Computed values

Ca5TiN4F2 [Amm2] / r²SCAN / maximum longitudinal piezoelectric modulus e 1.03 C m⁻² / highest longitudinal piezoelectric charge constant d 24.8 pC/N / maximum shear piezoelectric charge constant 56.7 pC/N / absolute value of the hydrostatic piezoelectric modulus dh 0.4 pC/N / maximum longitudinal g coefficient 167 mV m/N / highest electromechanical coupling constant K² (thickness mode) 8.1 %
In₂MgGeO₆ [R3, no. 146] / r²SCAN / maximum longitudinal piezoelectric modulus e 1.72 C m⁻² / highest longitudinal piezoelectric charge constant d 7.3 pC/N / maximum shear piezoelectric charge constant 6.1 pC/N / absolute value of the hydrostatic piezoelectric modulus dh 7.3 pC/N / maximum longitudinal g coefficient 53.3 mV m/N / highest electromechanical coupling constant K² (thickness mode) 9.2 %
SrBaTeSe [R3m, no. 160] / r2SCAN+rVV10 and r2SCAN / maximum longitudinal piezoelectric modulus e 0.08 C m⁻² / highest longitudinal piezoelectric charge constant d 1.1 pC/N / maximum shear piezoelectric charge constant 2.0 pC/N / absolute value of the hydrostatic piezoelectric modulus dh 0.8 pC/N / maximum longitudinal g coefficient 10.9 mV m/N / highest electromechanical coupling constant K² (thickness mode) 0.1 %
Zn₂CdMg₂S₅ [I4̄m2, no. 119] / r²SCAN / maximum longitudinal piezoelectric modulus e 0.30 C m⁻² / highest longitudinal piezoelectric charge constant d 4.4 pC/N / maximum shear piezoelectric charge constant 8.5 pC/N / absolute value of the hydrostatic piezoelectric modulus dh 0.0 pC/N / maximum longitudinal g coefficient 62.5 mV m/N / highest electromechanical coupling constant K² (thickness mode) 1.1 %